{"compound": "InGa4PAs4", "space_group": "R3m, rhombohedral", "system": "at 6 GPa", "method": "GAM", "theoretical smallest direct gap [eV]": 0.414}
{"compound": "thiourea (thiocarbamide)", "space_group": "Pnma, orthorhombic", "system": "+2.4% uniaxial strain along [001]", "method": "r²SCAN+D3(BJ)", "hole mass (harmonic mean over directions) [m_e]": 1.321, "energy relative to the unstrained cell [meV/atom]": 0.346, "uniaxial stress, positive in tension [GPa]": 0.464}
{"compound": "In2Se3S2", "space_group": "Cm, monoclinic", "method": "r2SCAN", "bulk modulus [GPa]": 24}
{"compound": "Pd3SeS5", "space_group": "R3, rhombohedral", "system": "-2% biaxial strain in the (0001) plane", "method": "optB88-vdW", "density of states within about 0.2 eV of the Fermi level [states/eV per atom]": 0.300}
{"compound": "Hf2SSe3", "space_group": "P3m1, trigonal", "system": "-3% biaxial strain in the (0001) plane", "method": "r²SCAN+D3(BJ)", "remark": "doubtful", "energy relative to the unstrained cell [meV/atom]": 23.47}
{"compound": "Cs3KRb2O6", "space_group": "Imm2, orthorhombic", "system": "+2.4% biaxial strain in the (001) plane, other dimensions held", "method": "HSE06", "mean distance to the nearest neighbour [Å]": 2.186, "shortest distance from Rb to its first shell of neighbours [Å]": 2.837, "longest distance from Rb to its first shell of neighbours [Å]": 3.191}
{"compound": "CoPt2", "space_group": "I41/amd, tetragonal", "system": "spins alternating (110) planes", "method": "PBEsol", "volume [Å³ per atom]": 13.7}
{"compound": "Ag5Sn4", "space_group": "I4/mmm, tetragonal", "method": "PBEsol", "formation energy [eV per atom]": 0.04}
{"compound": "Kr", "space_group": "Fm-3m", "system": "at 4 GPa", "method": "mBEEF", "electron effective mass [electron masses]": 0.41, "experiment": "Kr (solid, Fm-3m) at ambient pressure: electron mass 0.5 m_e (from Wannier series of methyl iodide impurity, impurity absorption spectra)"}
{"compound": "UO3", "space_group": "P6/mmm", "method": "SCAN+rVV10", "hole mass (harmonic mean over directions) [m_e]": 0.778}
{"compound": "SbGaCl6", "space_group": "R-3, rhombohedral", "method": "SevenNet-0 (machine-learned potential)", "shear modulus (Hill average) [GPa]": 14.79, "Young's modulus (Hill average) [GPa]": 33.80, "elastic constant C11 [GPa]": 30.99, "elastic constant C12 [GPa]": -0.86, "elastic constant C13 [GPa]": 11.33, "elastic constant C33 [GPa]": 45.70}
{"compound": "RaAs2O6", "space_group": "P-31m, trigonal", "system": "+2.4% uniaxial strain along [1-100]", "method": "PBEsol", "energy relative to the unstrained cell [meV/atom]": 4.156, "uniaxial stress, positive in tension [GPa]": 4.113}
{"compound": "CaAgTe2", "space_group": "P4/mmm, tetragonal", "method": "PBEsol", "density of states within about 0.2 eV of the Fermi level [states/eV per atom]": 0.482, "mean Fermi velocity [10⁵ m/s]": 5.360}
{"compound": "Mo2V2C3", "space_group": "R3m", "method": "TPSS", "density of states within about 0.2 eV of the Fermi level [states/eV per atom]": 0.593}
{"compound": "SrNiPdGe", "space_group": "P-6m2, hexagonal", "method": "PBEsol", "volume [Å³ per atom]": 20.1}
{"compound": "BiCuO2", "space_group": "R-3m, rhombohedral", "method": "HSE06", "remark": "without LO-TO splitting", "highest zone-center phonon [cm⁻¹]": 626}